Q: What does optB88-vdW//rev-vdW-DF2 give for the reaction Mo((CH3)3CN)2(N(CH3)2)2* → Mo((CH3)3CN)2(CH3NCH2)(N(CH3)2)* + H* on Si-terminated hexagonal MoSi2(10-11) (remark: the same calculation in rev-vdW-DF2 missed its lab check; further bonds break past the saddle)?
A: The E_TS − E_IS, with the adsorbed reactant as initial state is 1.19 eV and the E_TS − E(gas-phase reactant) is -1.22 eV.

Task: estimate the rev-vdW-DF2//r2SCAN+rVV10 result for the reaction O-H* + MoO2Cl2 → O-MoO2Cl* + HCl at a full inhibitor layer of bis(dimethylamino)dimethylsilane (bound by SiMe2(NMe2)2 + H* → SiC4H12N* + C2H7N; 2.1 per nm²), less one molecule per cell, on OH-terminated amorphous SiO₂ (4.1 OH nm⁻²) (slab cell with a surface area of 1.45 nm²) (remark: not checked against measurements; one patch of a glass that a learned potential made; the reference layer relaxed to a lower form; the slab has a lower form).
Answer: reaction energy to the adsorbed products, relative to the separated reactants 0.10 eV and ΔE_r for non-interacting reactants going to non-interacting products 0.38 eV

Q: What does DFT (r2SCAN) give for a Ga atom (bonded to 4 O; 3.17 Å from the defect) at an O vacancy (charge +2; the missing O was bonded to 1 In, 2 Ga and 1 Zn; nearest metals In at 2.2 Å, Ga at 2.2 Å, Ga at 2.4 Å, Zn at 3.1 Å and Ga at 3.2 Å) in amorphous phase of In-Ga-Zn-O with 4:2:3 cation stoichiometry (remark: such values missed their lab check; a learned potential made the glass; the structure isn't a minimum in HSE06)?
A: The ⁷¹Ga QCC (C_Q) is 29.1 MHz and the EFG tensor asymmetry is 0.59.

Q: What does r2SCAN on HSE06 geometries give for an Al-on-La substitution in A-type La₂O₃ (charge +1, spin 1/2, about Cs symmetry, nucleus: O with 4 La at 2.38 to 2.44 Å, 2.96 Å from the atom with the most spin, mean of 2 alike) (remark: in a test radical the isotropic part was over 25% off the all-electron value)?
A: The isotropic hyperfine parameter a for ¹⁷O is -3.53 MHz and the axial component of the ¹⁷O hyperfine tensor, (A∥ − A_iso)/2 is -4.65 MHz.

Task: estimate the ωB97M-V//r2SCAN+rVV10 result for the reaction Zr* + 4 F* + SiCl4(g) → Zr vacancy + ZrF3Cl(g) + SiFCl3(g) at a top Zr atom (originally bonded to 6 F) on ZrF₄ in the amorphous phase (A = 1.39 nm² per surface cell) (remark: r2SCAN+rVV10 missed its lab check on which materials etch; one site of one small amorphous model).
Answer: overall ΔE per removed atom 2.67 eV

Task: estimate the DD-PBE0 result for the F_O defect in a-In-Ga-Zn-O with a cation ratio of In:Ga:Zn = 1:1:4 (Fermi level at E_c, μ referenced to ½E[F₂] and ½E[O₂]) (remark: a learned potential made the glass; not checked against measurements; some of its traps are shallow in r2SCAN, and may ionise in a larger cell).
Answer: site-to-site variation (standard deviation) of ΔH_f for the defect with charge -1 0.44 eV

Task: estimate the r2SCAN-D4//ωB97X-D3(BJ) result for the gas-phase dissociation MeCHO → CH3CO + H (parent molecule: acetaldehyde) (remark: not checked against measurements).
Answer: BDE at 0 K 3.61 eV

Q: What does transition-state theory on optB88-vdW//r2SCAN+rVV10 give for the reaction Ru(tmm)(CO)3 → Ru(tmm)(CO)2* + CO* (Ru(tmm)(CO)3 = tricarbonyl(trimethylenemethane)ruthenium) at a full inhibitor layer of benzotriazole (bound by benzotriazole → C6H4N3* + ½ H2; 4.7 per nm²), less one molecule per cell, on Cu (111), bare (surface cell area 1.48 nm², p = 10 Pa) (remark: not checked against measurements; the inhibitors move aside, over an unknown barrier; with estimated vibrations)?
A: The log10 k_fwd (k_fwd in s⁻¹, adsorbed reactant) at 250 °C is -10.2.

Task: estimate the r2SCAN+rVV10 result for the band of the bend of OH bonded to Al (mixed with the torsion of OH2 bonded to Al; the higher in wavenumber of 2 such; 5 modes per cell) on (3 OH + H₂O)/AlN(0001) with one adsorbate atop every surface Al (A_cell = 1.0 nm²) (remark: not checked against measurements; the slab has an unscreened polarization field; noisy force constants).
Answer: IR intensity per cell with the field normal to the surface 92 km/mol

Q: What does detailed balance with unit sticking on r2SCAN+rVV10//rev-vdW-DF2 give for surface-bound CH₃OH on silicon-terminated tetragonal WSi₂(112) (remark: the same calculation in rev-vdW-DF2 missed its lab check on binding energies)?
A: The log₁₀ of the desorption rate coefficient in s⁻¹ at 200 °C is 7.7, the log₁₀ of the desorption rate coefficient in s⁻¹ at 300 °C is 9.1 and the log₁₀ of the desorption rate coefficient in s⁻¹ at 400 °C is 10.0.

Task: estimate the DFT (r2SCAN) result for an Ag atom dissolved interstitially in amorphous Ru₃₇Ta₃₇N₂₆ (geometry-optimized from the largest cavities, site average) (remark: a learned potential made the glass).
Answer: atoms-in-molecules (AIM) charge on Ag at the saddle of the easiest diffusion jump -0.20 e, Bader volume of Ag at the saddle point of the lowest-barrier hop 16.5 Å^3, magnetic moment of Ag at the saddle point of the jump with the lowest migration barrier 0.0 μB and shortest interatomic distance to Ag at the saddle point of the minimum-barrier jump 2.20 Å

Task: estimate the TASK result for V_O with added N near the a-SiO₂/a-InGaZnO₄ interface (6.4 Å deep in a-InGaZnO₄, measured from interface 1) (remark: one site in one model; a metastable level in HSE06; the glass itself may hold the carrier; includes a wider rearrangement of the stack; the same calculation in HSE06 missed its lab check).
Answer: trap energy E_T − E_V for the +2/+1 transition, with respect to the a-InGaZnO₄ valence band 1.54 eV and trap energy E_T − E_V for the +1/0 transition, with respect to the a-InGaZnO₄ valence band 0.86 eV